Simulation summary

We ran r2SCAN on r2SCAN+rVV10 geometries on a surface N atom (bonded to 2 H and Hf, and to O of the adsorbate; donating an H bond to O; 0.8 Å above the adsorbate-free surface's top heavy atom) beside intact adsorbed O3 on HfO2(001) (monoclinic, aminated, 3.8 bridging NH2 + 3.8 bridging OH per nm²) (coverage 0.95 per nm²) (remark: the surface is metastable, as it has a lower form; at best metastable, as a reacted form is lower; a bond of the surface opens) and found that its net Bader charge of the nitrogen atom in the ground state is -0.76 e and its QTAIM charge of N in the presence of the core hole, including the hole's charge is -0.90 e.
When an additional Cl atom in a-Ta50C25N25 (in one cell, at the most stable site, with nearby atoms Ta 2.44, Ta 2.55, Ta 2.56, Ta 2.76 Å away) is calculated with r2SCAN meta-GGA (remark: a most stable site has a host atom moved to another place, and a lower one may have been missed; a learned potential made the glass), the ω_min of the three Cl vibrational modes in the frozen-host approximation is 223 1/cm, the frozen-host Cl vibrational frequency ν_2 (second of three in ascending order) is 249 1/cm and the wavenumber of the highest of three localised chlorine modes in a rigid host is 344 1/cm.
We ran r2SCAN meta-GGA on Mo-for-Si substitution at the Si-terminated CoSi2(111)/Ta-terminated TaN(0001) (WC-type) CSL interface (most stable site, one solute atom per 0.86 nm², matched at 7:12 surface cells, rotated by 10.9°, TaN strained by -2.2% and -2.2%) (remark: an idealized interface, with no sites tried inside the TaN) and found that its solute-to-nearest-Si distance for the Mo solute is 2.41 Å, its solute-to-nearest-Co distance for the Mo solute is 2.70 Å, its Bader charge of the molybdenum solute is 0.38 e and its Voronoi polyhedral volume of the Mo solute atom is 13.0 Å³.
We ran HISS on Y on the Zr site in zircon-type ZrSiO4 (net spin 1 μB at charge 0 and 0 μB at charge -1) (remark: such values missed their lab check) and found that its vertical emission energy for radiative electron capture at charge state 0 is 4.90 eV and its vertical optical transition energy for hole ionization at q = 0 is 2.52 eV.
When an ordered monolayer of the amine C10H6F17N (R-NH2 → RNH2*, R = 1H,1H,2H,2H-perfluorodecyl) on uncoated MgO(100) substrate (3.25 molecules per nm², 2 per cell) is calculated with r2SCAN+rVV10 on rev-vdW-DF2 geometries (remark: not checked against measurements), the energy of reaction per attached molecule starting from the unfunctionalised substrate and the gas (negative if downhill) is -1.51 eV.
When F in-diffusion at Si-terminated tetragonal MoSi2(112) (the most weakly bound atom of an adsorbed layer of 9.7 F atoms/nm² (8 per cell), with the others left on the surface, from its most stable site on the surface to that up to 2.15 Å deep) is calculated with r2SCAN+rVV10 on rescaled rev-vdW-DF2 geometries (remark: not checked against measurements; a whole plane shifted sideways, so it may depend on the slab's size; a lower route may have been missed), the ZPE-uncorrected overall barrier is 6.48 eV.
We ran r2SCAN meta-GGA on an O vacancy near the interface of ZrO2/SiO2 on Si(001) (0.8 Å into the amorphous SiO2 from interface 3, the second interface of SiO2 with ZrO2, at a site bonded to 1 Si + 2 Zr) (remark: one site in one model; a metastable level in HSE06; a nearby site is lower; a lower state of another sort isn't counted; the same calculation in HSE06 missed its lab check) and found that its +1/0 CTL with respect to the VBM of Si is 0.01 eV.
When hydrogen interstitial defect in a-In-Y-O, In/Y = 5/1 is calculated with DD-PBE0 (remark: a learned potential made the glass; not checked against measurements; some of its traps are shallow in r2SCAN, and may ionise in a larger cell), the standard deviation of the ε(+1/-1) transition level across defect sites is 0.20 eV and the site-to-site variation (standard deviation) of the +1/-1 level, after any energetically favourable hop at each charge is 0.20 eV.
When monolayer HfS2 on a polar monolayer of CuInP2Se6 (√3×√3 on 1×1 cells, rotated by 30°, the polar layer strained to fit, the polar layer's dipole away from HfS2, which lies on its side without the Cu) is calculated with rev-vdW-DF2 with spin-orbit coupling (remark: not checked against measurements), the valence-band maximum (VBM) referenced to the upper vacuum level, at the zone-folded Γ point of the supercell is -5.681 eV, the VBM weight on layer 1 from the bottom is 100 %, the VBM weight on layer 2 from the bottom is 0.00 %, the CBM energy w.r.t. the top-side vacuum level, at M of the supercell BZ is -5.363 eV, the CBM weight on layer 1 from the bottom is 3 % and the CBM weight on layer 2 from the bottom is 97 %.
We ran PBEsol on HSE06 geometries on Ge on Zr's site next to Nb on Zr's site in monoclinic ZrO2 (P21/c) (charge -2, spin 1/2, about C1 symmetry, nucleus: Nb with 7 O at 2.00 to 2.28 Å, part of the defect and with the most spin) (remark: not checked against measurements) and found that its nuclear quadrupole coupling constant for niobium-93 is -95.3 MHz.
We ran HISS on an O monovacancy near the interface of ZnO(11-20) capped with amorphous Al2O3 (5.3 Å into the amorphous Al2O3 from interface 1, at a site bonded to 3 Al, Fermi level at the VBM of ZnO, against O2 molecules) (remark: one site in one model; not checked against measurements) and found that its E^f (q = 0) is 6.60 eV.
When the reaction Cl(g) + H* → HCl(g) (abstraction by a radical) at a surface Sn atom next to Ge on Ge(001) surface with a 2×1 surface unit cell and H termination (2.56 nm² cell) is calculated with r2SCAN+rVV10 (remark: this method missed its lab check on barriers; no saddle was found), the E_a (relative to the path's starting point) is 0.00 eV and the overall reaction barrier, maximum energy rise from any state to a subsequent state, including product desorption is 0.20 eV.
When Cu on Ge's site in rutile GeO2 (P42/mnm) (charge 0, spin 3/2, about Cs symmetry, nucleus: Cu with 6 O at 1.90 to 1.98 Å, part of the defect and with the most spin) is calculated with r2SCAN on HSE06 geometries, the spin density integrated over the atom's Voronoi cell is 1.071 electrons.
We ran r2SCAN+rVV10 on the reaction F(g) → F(surface) on clean GaAs(110) surface after uptake of 3.0 F atoms/nm² (1.35 nm² cell) (remark: this method missed its lab check on metals; a rebuilt layer, which a real surface needn't reach) and found that its integral reaction energy at this coverage, averaged from zero coverage is -4.50 eV.
We ran RPBE//rev-vdW-DF2 on RhCl(PF3)2* dissociation into RhCl(PF3)* and PF3* on Zn-precovered Rh(111) (15.9 Zn/nm²) (1.57 nm² cell) (remark: it may split as it lands; no saddle was found on the path) and found that its E_max(proposed path) − E(adsorbed reactant) is 0.99 eV.
When the gas-phase reaction MoCp2 + Si(OOH)(OSiH3)3 → MoH(OOSi(OSiH3)3)Cp2 (second reactant: a molecular model of a hydroperoxide; surface modeled: silica) is calculated with r2SCAN-D4//ωB97X-D3(BJ) (remark: not checked against measurements), the singlet TS enthalpy relative to isolated reactants (T = 298 K) is -9.5 kJ mol⁻¹.
When Nb on Ru's site in amorphous Ru46W28N26 (mean over sites) is calculated with PBEsol on r2SCAN geometries (remark: not checked against measurements; a learned potential made the glass; only 2 sites gave a value), the E_sub with μ_Nb and μ_Ru set to the bulk elements is -1.24 eV.
We ran HSE06 on r2SCAN geometries on an O atom (of a hydroxyl; neighbours In at 2.07 Å (which has 5 O), In at 2.30 Å (6 O), In at 2.47 Å (6 O); H at 1.010 Å; 1.01 Å from the defect) at interstitial H (charge +1; as a hydroxyl; nearest metals In at 2.6 Å, Zn at 2.6 Å, In at 2.6 Å, In at 2.7 Å and In at 3.2 Å) in amorphous indium-zinc oxide (1:1 In:Zn) (remark: such values missed their lab check; a learned potential made the glass) and found that its ¹⁷O quadrupolar coupling constant C_Q is 4.37 MHz and its EFG asymmetry parameter η is 0.53.
We ran RPBE//r2SCAN+rVV10 on the etch step (*CH2)SiF(CH3)2 + HF(g) → *CH3 + SiF2(CH3)2(g) (HF breaking the last Si-C back bond) on α-cristobalite SiO2(101) surface with 4.9 single silanols/nm² (1.63 nm² cell) (remark: not checked against measurements) and found that its adsorption energy of the pre-reaction complex (negative if exothermic) is -0.08 eV, its ΣE(isolated products) − ΣE(isolated reactants) is -1.57 eV, its ΔE (separated reactants → adsorbed products) is -1.34 eV and its E_des of the gaseous product is -0.23 eV.
When an O atom (bonded to C and Si, and to Cu of the surface; one of 2 alike) of intact adsorbed Si(OMe)4 on adsorbate-free Cu (111) facet (coverage 1.14 per nm²) is calculated with r2SCAN ΔSCF on r2SCAN+rVV10 geometries (remark: not checked against measurements), the core-level O 1s binding-energy shift (relative to O bonded to C and Si in gaseous Si(OMe)4, after adding the adsorbate-free surface's work function) is -0.18 eV, the initial-state part of the O 1s shift (relative to O bonded to C and Si in gaseous Si(OMe)4, after adding the adsorbate-free surface's work function) is 2.15 eV and the final-state (screening) part of the O 1s shift (relative to O bonded to C and Si in gaseous Si(OMe)4, after adding the adsorbate-free surface's work function) is -2.33 eV.
We ran r2SCAN + T-matrix and Boltzmann transport on In on the Zn site in zinc telluride (F-43m) (charge +1, no free-carrier scattering, 1e20 defects/cm³) (remark: this method missed its lab check on dopants that give free carriers; the defect's scattering is probably a little low; the change in the bonds probably reaches beyond the atoms calculated) and found that its relative reduction in κ_ph (300 K) is 12 % and its additional thermal resistivity at room temperature is 7.6 m K/kW.
We ran r2SCAN meta-GGA on Al3Ir (P6_3/mmc) and found that its bulk density of states at the Fermi energy is 0.224 states/(eV atom).
We ran HSE06 on r2SCAN geometries on Si_Sn-doped Zn2SnO4 (P4122) at 25% site fraction, 3.1×10²¹ Si/cm³ (periodic array of neutral dopants, at the undoped r2SCAN lattice, no spin-orbit coupling) (remark: not checked against measurements) and found that its doped-to-undoped conduction band velocity ratio at the filling level for one electron per dopant, corrected for supercell band folding is 0.99, its Bloch character of the unfolded conduction band at the filling level for one electron per dopant atom is 93 %, its projection of the conduction band onto Si atoms at the Fermi energy for one electron per dopant atom is 1.3 % and its replaced-atom character of the undoped conduction band at the energy corresponding to a filling of one electron per dopant is 6.1 %.
When [Ni(C3H4N2)2(OH)(H2O)3]+ in water (octahedral, triplet, ligand bound by 2 ring N, protonated at ring N ×2; ligand, in any protonation state: imidazole) is calculated with ωB97M-V/SMD//B3LYP-D4 with no outer waters, the lowest Wiberg bond order from Ni to the ligand's ring N is 0.21, the highest Wiberg bond order from Ni to the ligand's ring N is 0.23, the nickel–hydroxo Wiberg bond order (WBO) is 0.24, the lowest Ni–OH2 Wiberg bond index is 0.12 and the max. WBI(Ni–OH2) is 0.14.